Be₂₁Fe₄B₃ (space group R3̄m, rhombohedral) by r2SCAN => bulk modulus B 164 GPa
Ti₄Fe₃CaO₁₂ (space group Im3̄, cubic) by r²SCAN+U => bulk modulus B 217 GPa
NiTi₂B₃ (space group Pmmm, orthorhombic) by r2SCAN => bulk modulus B 238 GPa
Y₂CaPo₄ (space group Cmcm, orthorhombic) by r²SCAN+rVV10 => bulk modulus B 41 GPa